According to HSE06 hybrid DFT, C on O's site next to interstitial H in β-Ga2O3 in C2/m (in its lowest form at each charge) (remark: not checked against measurements) has a ΔV_rel (q = +3, EF = EV) of 8.6 Å³, a relaxation volume in charge state +3 with the Fermi level at the conduction band minimum of 30.9 Å³, a strain derivative of the defect formation energy, dE_f/dε, for biaxial tension in the (001) plane, q = +3, EF at the VBM of -8 meV/% and a first derivative of the defect formation energy with respect to tensile strain, [100] uniaxial stress, q = +3, Fermi level pinned at the top of the valence band of 107 meV/%.